DFT results

Formula & Space group & Functional & Distance to the next valence band [eV] \\
\hline
CaPdCl6 & P-31c & r2SCAN+rVV10 & 0.00 \\
NdTeF & P4/nmm & DFT (r2SCAN) & 0.00 \\
ZnCaSrN2 & I4mm & DFT (r2SCAN) & 0.00 \\
Mo2DyCsO8 & P2/c & DFT (r2SCAN) & 0.00 \\
NbNa7P4 & Pmn21 & DFT (r2SCAN) & 0.00 \\
ScBeCsSe3 & Cmcm & r2SCAN+rVV10 & 0.16 \\
C6H12O6 & P21 & r2SCAN+rVV10 & 0.00 \\
RhTlLi2F6 & C2/c & DFT (r2SCAN) & 0.00 \\
AgSeCl5 & C2/c & r2SCAN+rVV10 & 0.24 \\
MgIn2Po4 & I-42m & r2SCAN+rVV10 & 0.00 \\
Ba2HfS4 & P21/m & r2SCAN+rVV10 & 0.00 \\
NpCa2LiN4 & I4/mmm & DFT (r2SCAN) & 0.67 \\